Computed values

PBE0 run on Cu2MgSiO4 (C2/m, no. 12) finished: Debye temperature (elastic) = 590.6 K
DFT-HSE06 run on Ga2Al4N5P (P3m1, no. 156) finished: Debye temperature (elastic) = 701.7 K
DFT (LDA) run on Mg2CrSO8 (Amm2, no. 38) finished: Debye temperature (elastic) = 581.7 K
DFT-PBEsol run on Fr2Ag2TiTe4 (C222, no. 21) finished: Debye temperature (elastic) = 140.1 K
DFT (LDA) run on PdCd2 (P-3m1) finished: Debye temperature (elastic) = 181.1 K
DFT-PBEsol run on MgCd2Zn2Se5 (I-4m2, no. 119) finished: Debye temperature (elastic) = 221.0 K
PET-OMat-S (machine-learned potential) run on InGa4AlNAs5 (Cm, no. 8) finished: Debye temperature (elastic) = 326.1 K
DFT-PBEsol run on Mg2GeSiP4 (I-4, no. 82) finished: Debye temperature (elastic) = 409.7 K
DFT-HSE06 run on Ag2SrSnCl6 (R3, no. 146) finished: Debye temperature (elastic) = 141.3 K
DFT (LDA) run on Cu2InGaO4 (P2/m) finished: Debye temperature (elastic) = 406.8 K
DFT-PBEsol run on W2PtPd3 (Pmm2) finished: Debye temperature (elastic) = 381.4 K
DFT-PBEsol run on Hf3TiCN3 (Pmmm, no. 47) finished: Debye temperature (elastic) = 590.4 K